Computed values

Within rev-vdW-DF2, cyclo[CH2CHCHCHCHCHCHCH] adsorbed on Al/Cu-terminated η2-CuAl(001) (axes b < c < a) is found to have a d(C_ads–Al_surf), shortest of 2.06 Å and a r_max(C–C), adsorbate-internal bonds of 1.53 Å.